{"compound": "amorphous SiO2 between TaN(001) electrodes with 4.0 more O per nm²", "system": "model's 26 N atoms bonded to five Ta in the electrode in a stack", "method": "PBEsol on r2SCAN geometries", "remark": "atoms' shifts narrowly missed their lab check; one small model of the interface", "mean ΔEB(N 1s) (initial state, relative to the electrode-interior mean) [eV]": -0.52, "lowest nitrogen 1s core-level binding-energy shift (initial state) from the average over the interior of the electrode [eV]": -0.89, "N 1s ΔBE (initial state, max) vs. the electrode-interior average [eV]": -0.08}